Calculated properties

CH<sub>3</sub>CH<sub>2</sub>I* → C<sub>2</sub>H<sub>5</sub>* + I* step on an Ru(0001) slab with 1.9 chd per nm² already adsorbed, 1.59 nm² cell, chd: 1,3-cyclohexadiene by rev-vdW-DF2 (remark: further bonds break past the saddle) -> d(C–I) at the transition state for the bond being cleaved 2.89 Å, magnitude of the imaginary vibrational wavenumber at the saddle point, slab kept rigid 30 1/cm, net adsorbate charge at the transition state from Bader analysis -0.16 e, ZPE difference between transition state and initial state -0.12 eV